First-principles data

Within r2SCAN, BaNiUS3 (space group Cmcm) is found to have a band centre from the valence band top (filled shells, U 5f) of -0.96 eV, an electrons per atom (filled shells, S 3p) of 4.7 and a band centre from the valence band top (filled shells, S 3p) of -4.26 eV.
Ba2CrS6U (space group C2/m, no. 12) was studied in r2SCAN, where its band centre from the valence band top (filled shells, U 5f) equals -1.00 eV, its electrons per atom (filled shells, S 3p) equals 4.8 and its band centre from the valence band top (filled shells, S 3p) equals -2.18 eV.
AgAs2In3S2 (space group P-4m2, no. 115) was studied in r²SCAN+rVV10, where its band centre from the valence band top (filled shells, As 4s) equals -10.75 eV, its electrons per atom (filled shells, As 4p) equals 3.8, its band centre from the valence band top (filled shells, As 4p) equals -2.72 eV, its electrons per atom (filled shells, S 3p) equals 4.8 and its band centre from the valence band top (filled shells, S 3p) equals -3.10 eV.
Within r²SCAN+U+rVV10, Tl3MnIn3Br8 (space group R-3m) is found to have a band centre from the valence band top (filled shells, In 5s) of -2.55 eV, an electrons per atom (filled shells, In 5p) of 0.8, an electrons per atom (filled shells, Br 4p) of 5.4 and a band centre from the valence band top (filled shells, Br 4p) of -2.65 eV.
Within r²SCAN+rVV10, Fr2Pd3NpS6 (space group Fmmm) is found to have a band centre from the valence band top (filled shells, S 3p) of -2.47 eV.
RbSnBrCl2 (space group P21/m) was studied in r²SCAN+rVV10, where its band centre from the valence band top (filled shells, Br 4p) equals -1.73 eV, its electrons per atom (filled shells, Cl 3p) equals 5.5 and its band centre from the valence band top (filled shells, Cl 3p) equals -2.33 eV.
Within r²SCAN+U, AgCl8Li2Np (space group P-1, no. 2) is found to have a band centre from the valence band top (filled shells, Cl 3p) of -2.00 eV.
Within r²SCAN+rVV10, Cl6Cs2Pa (space group Fm-3m, no. 225) is found to have a band centre from the valence band top (filled shells, Cl 3p) of -4.15 eV.